Computed values

Compound; Case; Functional; Remark; Ground-state q_Bader(Hf) [e]; Bader charge on Hf in the core-hole state, including the charge of the hole [e]
bare monoclinic HfO2(001); "surface Hf atom (bonded to 6 O, and to C of the adsorbate; 0.8 Å below the adsorbate-free surface's top heavy atom) beside reacted AlEt3 (split into C4H10Al (on Hf and O) and C2H5 (on Hf)), coverage 0.95 per nm²"; r2SCAN on r2SCAN+rVV10 geometries; "the surface is metastable, as it has a lower form; other products may be lower"; 2.59; 2.66